Simulation summary

- amorphous In-Ga-Zn oxide (In:Ga:Zn = 2:1:1), In atom (neighbours O at 2.07, 2.16, 2.22, 2.31 and 2.42 Å; H at 1.88 Å; nearest metal Zn at 3.01 Å; 1.88 Å from the defect) at an O vacancy holding two H (charge 0; as two H on metals; the missing O was bonded to 2 In and 2 Zn; nearest metals Zn at 2.0 Å, In at 2.1 Å, In at 2.2 Å, Zn at 2.5 Å and Zn at 3.4 Å): HSE06 ΔSCF on r2SCAN geometries (remark: not checked against measurements; a learned potential made the glass) XPS chemical shift ΔEb of the In 3d level relative to its mean in the defect-free film 0.18 eV
- one Nb atom on substrate-free monolayer 1H-MoS₂ with an isolated O_S point defect in the top S sublayer: rev-vdW-DF2 on r2SCAN+rVV10 geometries (remark: the same calculation in r2SCAN+rVV10 missed its lab check; a lower state that displaces an atom of the sheet isn't counted) adsorption energy at the most stable site, relative to the isolated atom (positive = bound) 3.71 eV, energy relative to an adatom on the pristine sheet at its deepest site -0.74 eV
- amorphous WO3 with 4.1 OH per nm² (a model of tungsten's native oxide), carrying the product of O-H* + MoO2Cl2 → O-MoO2Cl* + HCl, reaction MoO2Cl* + H2 → MoHOCl(OH)*, 1.46 nm² cell: optB88-vdW//r2SCAN+rVV10 (remark: not checked against measurements; one patch of a glass that a learned potential made; the precursor's own reaction is doubtful) activation energy from the adsorbed state 1.86 eV, transition-state energy relative to the separated reactants 1.81 eV, ΔE_rxn (separated reactants → adsorbed products) 0.66 eV
- gas-phase dissociative ionization e⁻ + AsMe2Ph → AsMePh + CH3⁺ + 2 e⁻: PBE0-D3(BJ)//ωB97X-D3(BJ) (remark: not checked against measurements) Eth (thermochemical, 0 K) 12.57 eV
- amorphous 1:2:1 indium-gallium-zinc oxide, metal with a share of the trapped electrons at an O vacancy (charge 0): LAK on r2SCAN geometries (remark: such values missed their lab check, which had only other elements; a learned potential made the glass; some sites include a lasting rearrangement of the glass) mean absolute nuclear quadrupole coupling constant C_Q of indium-115 across 11 sites where that atom is indium 295 MHz, ¹¹⁵In nuclear quadrupole coupling constant C_Q (absolute value, minimum over 11 indium sites) 160 MHz, largest ¹¹⁵In NMR quadrupolar coupling magnitude C_Q among 11 sites where the atom in question is indium 392 MHz, SD (1σ) of abs(C_Q) for ¹¹⁵In over 11 In sites 79 MHz, mean abs(C_Q) of ¹¹⁵In bonded to 4 O (7 sites) 317 MHz, mean abs(C_Q) of ¹¹⁵In bonded to 5 O (3 sites) 211 MHz
- an isolated pair of neutral Cl and Ru atoms, lowest electronic state found, positive if the Ru end is positive: scalar-relativistic r2SCAN μ at 1.2 Å separation 0.92 D, μ at 1.3 Å separation 0.99 D, μ at 1.4 Å separation 1.00 D, μ at 1.5 Å separation 1.30 D, μ at 1.6 Å separation 1.49 D, μ at 1.8 Å separation 2.15 D
- reaction of adsorbed Al(N(CH₃)₂)2 with adsorbed TiBr₄ to form adsorbed Al(N(CH₃)₂)2Br and TiBr₃ on the Al-terminated (110) surface of γ-TiAl: harmonic transition-state theory on optB88-vdW//rev-vdW-DF2 (remark: the same calculation in rev-vdW-DF2 missed its lab check on barriers; the program warned about an electronic state; close to its periodic image, so may depend on the cell's size; a lower minimum lies just before the saddle) log10 of the forward rate constant in site⁻¹ s⁻¹ at 200 °C and unit coverages 10.1, log10 of the forward rate constant in site⁻¹ s⁻¹ at 300 °C and unit coverages 10.5, log10 of the forward rate constant in site⁻¹ s⁻¹ at 400 °C and unit coverages 10.8
- bare C54-TiSi2(001), Si atom (in H7NSi3; bonded to 2 H and N, and to Ti of the surface) of reacted trisilylamine (split into H8NSi3 (on Si and Ti) and H (on Si and Ti)), coverage 0.64 per nm²: RPBE ΔSCF on r2SCAN+rVV10 geometries (remark: its lab check passed, but had no case like this; the thin slab distorts; the surface is metastable, as it has a lower form; other products may be lower) silicon 2p3/2 electron binding energy below the Fermi level after calibration against a single experimental peak 99.93 eV, Si 2p3/2 BE shift from the substrate signal 0.86 eV
- bare Cu(111) versus amorphous HfO2 with 6.7 OH per nm², initial uptake of methoxo(methyl)bis(methylcyclopentadienyl)hafnium after the inhibitor butylphosphonic acid (100 Pa; a full layer wherever it stays), precursor at 10 Pa: transition-state theory on r2SCAN+rVV10 (no better than guessing on published processes) (remark: this method missed its lab check on sticking probabilities; first steps on ideal surfaces, not a film's selectivity; one patch of a glass that a learned potential made; the limits are for a further step that takes 1 s or no time; this approach missed its lab check on selectivity; uptake on Cu(111) is rough; uptake on HfO2 is rough) lower limit of log10 of the uptake-rate ratio Cu(111)/HfO₂ at 150 °C -39.8, lower limit of log10 of the uptake-rate ratio Cu(111)/HfO₂ at 250 °C -34.6, lower limit of log10 of the uptake-rate ratio Cu(111)/HfO₂ at 350 °C -31.1, upper limit of the log10 uptake-rate ratio Cu(111)/HfO₂ at 150 °C -32.1, upper limit of the log10 uptake-rate ratio Cu(111)/HfO₂ at 250 °C -25.9, upper limit of the log10 uptake-rate ratio Cu(111)/HfO₂ at 350 °C -21.7
- free-standing (101) slab of polar orthorhombic (Pca21) Hf₀.₅Zr₀.₅O₂ with 12 cation layers, c as the polar axis, Hf layers alternating with Zr layers, 37 Å² surface cell with 3 H₂O added to each side and 1 H⁺ removed from the positive side and placed on the negative side: r2SCAN+rVV10 (remark: not checked against measurements) CN_eff (cation layer 7 from the polarization's positive face) 6.8, CN_eff (cation layer 8 from the polarization's positive face) 6.8, CN_eff (cation layer 9 from the polarization's positive face) 6.8, CN_eff (cation layer 10 from the polarization's positive face) 6.8, CN_eff (cation layer 11 from the polarization's positive face) 6.9, CN_eff (cation layer 12 from the polarization's positive face) 6.3
- amorphous indium-zinc oxide (2:1 In:Zn), In atom (with a share of the trapped electrons; neighbours O at 2.09, 2.11 and 2.18 Å; nearest metal In at 3.06 Å; 2.81 Å from the defect) at interstitial H (charge -1; as a hydroxyl; nearest metals Zn at 2.5 Å, Zn at 2.6 Å, In at 2.6 Å, In at 2.6 Å and In at 2.8 Å): HSE06 ΔSCF on r2SCAN geometries (remark: not checked against measurements; a learned potential made the glass; it may ionize in a larger cell; metals trap two of the electrons, and in HSE06 such forms are almost never as stable as charge +1; includes a lasting rearrangement of the glass; without the cell's charged background, about 0.2 eV higher per unit of positive charge) XPS chemical shift ΔEb of the In 3d level relative to its mean in the defect-free film -0.14 eV
- reactant complex of the gas-phase reaction Si(CH3)2(N(CH3)2)2 + C6H5OH → Si(CH3)2(OC6H5)(N(CH3)2) + HN(CH3)2, singlet; second reactant: a molecular model of a phenolic hydroxyl; surface modeled: an oxidised carbon mask, or a resist: ωB97X-D3(BJ) r_H–N (bond formed during the reaction) 1.82 angstrom, Mayer bond order of the H–N bond formed in the reaction 0.07
- XeF₂/monoclinic ZrO₂(-111) adsorption system, bare surface, molecular adsorption, coverage 0.75 nm⁻²: r2SCAN+rVV10 (remark: at best metastable, as a reacted form is lower in r2SCAN+rVV10) deformation energy of the surface 0.10 eV, adsorbate contribution to the deformation energy 0.09 eV, interaction energy of the deformed adsorbate and surface -1.09 eV, nonlocal dispersion component of E_ads -0.25 eV, ZPE change on adsorption 0.02 eV, highest normal-mode wavenumber of the adsorbate in the harmonic approximation 551 1/cm
- dissociation of adsorbed CH₃C(C)C(CH₂)CH₃ into adsorbed CH₃C(C)C(CH)CH₃ and adsorbed H on the Ru/Si-terminated (110) surface of CsCl-type RuSi: r2SCAN+rVV10//rev-vdW-DF2 (remark: the same calculation in rev-vdW-DF2 missed its lab check) activation barrier relative to the adsorbed reactant 0.72 eV
- Hf₂Si (I4/mcm, no. 140), Hf–Si vacancy pair: RPBE + transition-state theory with r2SCAN vibrations (remark: the same calculation in r2SCAN missed its lab check on diffusion in compounds; a lower path may exist) lg D of the defect itself, ⊥ c, 300 °C, D in cm² s⁻¹ -16.2
- m-HfO₂, vacancy–H defect pair (V_O–Hᵢ), charge -2, spin 1/2, on the O site with 4 Hf at a mean 2.20 Å, about C1 symmetry, nucleus: Hf with 7 O at 2.05 to 2.33 Å and 1 H at 2.49 Å, 5.67 Å from the atom with the most spin: r2SCAN on HSE06 geometries net unpaired spin inside the atomic Voronoi polyhedron 0.001 electrons
- layer of adsorbed N(CH₃)₂ on silicon-terminated Mo₃Si (110), 1.35 nm² surface supercell: optB88-vdW//rev-vdW-DF2 (remark: not checked against measurements) adsorbate formation energy, averaged over all adsorbates at 0.7/nm², with respect to CH₄(g), NH₃(g) and H₂(g) 0.92 eV, adsorbate formation energy, averaged over all adsorbates at 1.5/nm², with respect to CH₄(g), NH₃(g) and H₂(g) 0.91 eV, adsorbate formation energy, averaged over all adsorbates at 2.2/nm², with respect to CH₄(g), NH₃(g) and H₂(g) 0.91 eV, adsorbate formation energy, averaged over all adsorbates at 3.0/nm², with respect to CH₄(g), NH₃(g) and H₂(g) 0.91 eV, adsorbate formation energy, averaged over all adsorbates at 3.7/nm², with respect to CH₄(g), NH₃(g) and H₂(g) 1.02 eV, adsorbate formation energy, averaged over all adsorbates at 4.4/nm², with respect to CH₄(g), NH₃(g) and H₂(g) 1.11 eV
- amorphous InGaZnO₄ (a-InGaZnO₄), O atom (bonded to 1 Ga and 3 Zn; 3.43 Å from the defect) at interstitial H (charge -1; as H on metal; nearest metals Zn at 1.7 Å, In at 1.9 Å, Zn at 2.6 Å, Zn at 3.4 Å and Ga at 3.4 Å): DFT-r2SCAN (remark: such values missed their lab check; a learned potential made the glass; usually not the lowest form at this charge) NQCC C_Q for ¹⁷O -2.03 MHz, asymmetry ηQ of the quadrupole coupling tensor 0.13
- gaseous Ru(CO)4(thf)⁻, doublet, in loosely held pieces, anion of: tetracarbonyl(tetrahydrofuran)ruthenium: ωB97X-D3(BJ) closest Ru-C distance 1.885 angstrom
- the reaction Ir(EtCp)(chd)(g) + 9/2 CH3CH(CH3)OH(g) → Ir(s) + 9/2 CH3C(CH3)O(g) + 13/2 C2H4(g), chd: 1,3-cyclohexadiene: ωB97M(2) with measured sublimation enthalpies (remark: the same calculation in ωB97M-V missed its lab check) ΔH(298 K) of reaction 5.14 eV
- the reaction H2* + O* → OH* + H* on Si-terminated hexagonal MoSi2(10-11): harmonic transition-state theory on RPBE//rev-vdW-DF2 log10 of the forward rate constant in site⁻¹ s⁻¹ at 200 °C and unit coverages -0.5, log10 of the forward rate constant in site⁻¹ s⁻¹ at 300 °C and unit coverages 1.2, log10 of the forward rate constant in site⁻¹ s⁻¹ at 400 °C and unit coverages 2.3, lg(k_rev/s⁻¹) at 300 °C, site-normalised, unit coverages 2.7
- MgO (Fm-3m, no. 225), Se substituting for O, neutral charge state: DFT-HSE06 isotropic on-site force constant of Se 23.4 eV/Å²
- Mg(C₅H₅)₂ as a crystalline solid, molecular crystal, SG P21/c, 2 f.u./primitive cell, hypothetical packing modeled on the Fe analog: rev-vdW-DF2 (remark: this method missed its lab check on differences between like compounds; this functional's sublimation energies depend on the pseudopotentials) static energy of sublimation ΔE_sub, phonons and molecular vibrations excluded 83.3 kJ mol⁻¹, solid-to-gas enthalpy change at 298 K 77.1 kJ mol⁻¹, energy cost of breaking up the lattice into free molecules without geometry relaxation 84.5 kJ mol⁻¹, intramolecular energy change on going from the crystal conformation to the relaxed gas-phase conformation -1.2 kJ mol⁻¹
- amorphous indium-zinc oxide (1:3 In:Zn), O atom (neighbours Zn at 2.05 Å (which has 4 O), Zn at 2.05 Å (4 O), Zn at 2.13 Å (3 O), In at 2.16 Å (5 O); 1.91 Å from the defect) at an O vacancy (charge 0; the missing O was bonded to 1 In and 3 Zn; nearest metals Zn at 1.4 Å, Zn at 1.8 Å, In at 2.0 Å, Zn at 2.5 Å and Zn at 3.1 Å), spectral broadening 1 eV, measured ZnO peak used as the energy calibration standard: r2SCAN with a full core hole (remark: such values missed their lab check; a learned potential made the glass; the structure isn't a minimum in HSE06) O K-edge onset energy (σ = 0.25 Mb) 531.05 eV, center of gravity of the O K-edge absorption from 528 to 548 eV 538.23 eV, O K-edge NEXAFS peak position (1st of 2) 535.1 eV, photon energy of O K-edge absorption peak 2 of 2 546.2 eV
- HCOOH adsorbate on the (101) surface of α-cristobalite SiO₂ with a single silanol coverage of 4.9 per nm², molecular adsorption, coverage 0.61 nm⁻²: rev-vdW-DF2//r2SCAN+rVV10 (remark: the same calculation in r2SCAN+rVV10 missed its lab check) energy of adsorption, negative when adsorption is favorable -0.79 eV
- the reaction SiF2I* → SiF2* + I* on Si-terminated IrSi(011) (axes b < a < c): rev-vdW-DF2 (remark: not checked against measurements) reaction energy with each species adsorbed separately -0.55 eV
- free-standing rutile (P42/mnm) SnO₂(101) slab with 6 cation layers, 3 HF adsorbed on each surface per 27 Å² cell: PBEsol on r2SCAN+rVV10 geometries (remark: not checked against measurements; some molecules are loosely bound and turn easily; sensitive to the arrangement of H) vacuum-level difference ΔE_vac between the two sides (absolute value) 0.00 eV
- an isolated pair of neutral C and P atoms, lowest electronic state found, the interaction energy over the bare nuclei's repulsion: scalar-relativistic r2SCAN (remark: not checked against measurements) screening function χ at an internuclear separation of 0.07 Å 0.628, screening function χ at an internuclear separation of 0.1 Å 0.532, screening function χ at an internuclear separation of 0.125 Å 0.468, screening function χ at an internuclear separation of 0.15 Å 0.415, screening function χ at an internuclear separation of 0.2 Å 0.337, screening function χ at an internuclear separation of 0.25 Å 0.276
- H-terminated Ge(110) (one H per surface Ge atom), etch step (*Ge)(*GeH)2GeH + HCl(g) → (*Ge)(*GeH)2GeCl + H2(g) (HCl replacing H), 1.36 nm² supercell: HSE06-D3(BJ)//r2SCAN+rVV10 (remark: its k-points omit Γ, so the gap may be too wide) slab LUMO energy vs. vacuum after reaction, with any gas-phase product removed -2.91 eV
- Si(100)-(2×1):H,OH in which every dimer carries one OH and one H and every OH sits on the same side of the row, etch step (*Si)2(*SiH)Si(OH) + HF(g) → (*Si)(*SiH)SiF(OH) + *SiH (HF breaking the Si-Si back bond), surface unit cell of 1.18 nm²: HSE06-D3(BJ)//r2SCAN+rVV10 (remark: r2SCAN+rVV10 missed its lab check on barriers) activation barrier relative to the adsorbed state 2.02 eV, transition-state energy relative to the separated reactants 1.34 eV, Ea,rev 2.01 eV
- the reaction Ru(tmm)(CO)3* → Ru(CO)3* + tmm* on Ru(0001) precovered with 7.5 NH per nm², 1.59 nm² cell, tmm: trimethylenemethane: r2SCAN+rVV10//rev-vdW-DF2 (remark: the same calculation in rev-vdW-DF2 missed its lab check on clean surfaces' barriers; the barrier may be too high, as the path starts above the reactants' lowest state; DFT didn't follow the whole path) activation barrier relative to the adsorbed reactant 1.78 eV, apparent activation energy relative to the gas-phase reactant -1.53 eV
- SiH3(NEt2) adsorbed on bare NiSi(010), in the setting Pnma, whose b is the shortest axis, molecular adsorption, coverage 0.89 nm⁻²: vdW-DF2 (remark: not checked against measurements; the thin slab distorts; the surface is metastable, as it has a lower form) energy of adsorption, negative when adsorption is favorable -0.37 eV